Calculations on C4H12CdI2N4O4 [Fdd2] with rVV10 yield a ΔH_f of -0.6 eV per atom.

Calculations on Ta3GaC2 [P6_3/mmc] with PET-OMAD-S (machine-learned potential) yield a second-order elastic constant C44 of 149.8 GPa, a VRH Poisson's ratio of 0.276, a polycrystalline longitudinal elastic wave velocity v_l of 5.162 km s⁻¹, a polycrystalline transverse sound velocity of 2.871 km s⁻¹ and a Debye temperature derived from elastic moduli of 405.0 K.

With r²SCAN, we obtain for Nb3Cu2Al4 [C2/m] an atomic volume of 15 A^3/atom.

Calculations on AgC2N3 [Pnma] (-3% isotropic strain within the (001) plane) with r²SCAN yield a maximum first-shell bond length around silver of 2.069 angstrom and an ε_⊥ (normal to the (001) plane) of 4.485 %.